Task: estimate the HSE06 result for the point defect Au<sub>Cu</sub> in trigonal Al<sub>6</sub>CuNi<sub>3</sub> (No. 156) (1 of 4 replaced).
Answer: D(E) averaged from about 0.4 eV below to about 0.4 eV above E<sub>F</sub> 0.179 states/eV per atom

Q: What does AM05 give for a (100) film of AgBa<sub>2</sub> (~12 Å thick)?
A: The D(E) averaged from about 0.2 eV below to about 0.2 eV above E<sub>F</sub> is 0.822 states/eV per atom.

Task: estimate the HSE06 result for tetragonal CuAg<sub>2</sub> (No. 123).
Answer: D(E) averaged from about 0.4 eV below to about 0.4 eV above E<sub>F</sub> 0.227 states/eV per atom

Q: What does optB86b-vdW give for the (010) surface of TaW2Mo (Imm2) (4.5 Å film)?
A: The calculated band-gap energy is 0.00 eV.

Task: estimate the HSE06 result for monoclinic Cu<sub>2</sub>Au<sub>8</sub>Mn (No. 12) (remark: doubtful: it includes the strain energy of another functional's geometry).
Answer: formation energy from the elements -0.12 eV atom⁻¹

Q: What does r2SCAN+SOC give for the point defect Te<sub>Se</sub> in rhombohedral Pd<sub>2</sub>Se<sub>3</sub> (No. 167) (1 of 24 replaced) (remark: doubtful: it includes the strain energy of another functional's geometry)?
A: The ΔE<sub>sub</sub> is 0.11 eV.

Task: estimate the HSE06 result for monoclinic CoI<sub>3</sub> (No. 12).
Answer: calculated widest band gap in the vicinity of the Fermi level 1.630 eV and calculated highest occupied to lowest unoccupied eigenvalue gap 1.630 eV

Q: What does PBEsol give for Bi substituting for Ti (site 5 of 6) in Magnéli phase Ti6O11 (P-1) (1 in 12) (remark: doubtful)?
A: The ΔE<sub>sub</sub> is 5.52 eV.